When Ga₃Al₃P₅As (#156) is calculated with PET-MAD-S 1.6 (machine-learned potential), the Hill shear modulus is 47.34 GPa, the E_VRH is 118.2 GPa, the elastic stiffness c11 is 146.9 GPa, the elastic stiffness c12 is 51.10 GPa, the elastic stiffness c13 is 33.48 GPa and the elastic stiffness c33 is 173.2 GPa.
We ran DFT (PBEsol) on Cd₂HgZnSe₄ (#82) and found that its Hill shear modulus is 17.72 GPa, its E_VRH is 48.00 GPa, its highest Gamma-point phonon wavenumber of the calculated cell is 205.2 cm⁻¹, its excess enthalpy over a mechanical mixture of I4̄2m Hg₃ZnSe₄ and I4̄2m Cd₃ZnSe₄ is 1.834 meV atom⁻¹, its Hill-averaged Poisson ratio is 0.354 and its longitudinal wave velocity of the polycrystalline aggregate is 3.537 km s⁻¹.
When Na₃VS₂Se₂ (#35) is calculated with DFT (PBEsol), the Hill shear modulus is 3.26 GPa, the E_VRH is 8.70 GPa, the highest Gamma-point phonon wavenumber of the calculated cell is 482.5 cm⁻¹, the Hill-averaged Poisson ratio is 0.335, the longitudinal wave velocity of the polycrystalline aggregate is 2.756 km s⁻¹ and the transverse wave speed cT in a polycrystalline solid is 1.374 km s⁻¹.
We ran MACE-MPA-0 (machine-learned potential) on BaLa₂SnO₆ (#146) and found that its Hill shear modulus is 34.37 GPa, its E_VRH is 92.09 GPa, its elastic stiffness c11 is 178.9 GPa, its elastic stiffness c12 is 97.64 GPa, its elastic stiffness c13 is 61.06 GPa and its elastic stiffness c33 is 109.4 GPa.